First-principles data

When a Ni atom (bonded to 4 C, and to 3 Cu of the surface) of intact adsorbed Ni(CO)4 on bare Cu(111) surface (surface coverage 1.14 nm⁻²) is calculated with PBEsol ΔSCF on r2SCAN+rVV10 geometries (remark: not checked against measurements; less sure for a transition metal in a compound), the EB(Ni 2p3/2) + Φ(adsorbate-free surface) − EB(Ni 2p3/2 of Ni bonded to 4 C in gas-phase Ni(CO)4) is -2.60 eV.
We ran PBEsol ΔSCF on r2SCAN+rVV10 geometries on a surface Ni atom (bonded to 5 Si, and to F of the adsorbate; 0.3 Å above the adsorbate-free surface's top heavy atom) beside intact adsorbed TaF5 on clean NiSi(010) surface (indexed in Pnma with b as the shortest axis) (surface coverage 0.89 nm⁻²) (remark: its lab check passed, but had no case like this; the thin slab distorts; the surface is metastable, as it has a lower form; partly dissociated, with a bond stretched by over 18%; at best metastable, as a reacted form is lower) and found that its XPS chemical shift of Ni 2p3/2 from the substrate component is -0.97 eV.